Crystal & Space group & Method & States at the Fermi level per eV per atom of its element (Cr 3d) & States at the Fermi level per eV per atom of its element (Al 3p) & States at the Fermi level per eV per atom of its element (B 2p) \\
\hline
AlCr₃B₄ & Pmmm, orthorhombic & r²SCAN & 0.48 & 0.025 & 0.033 \\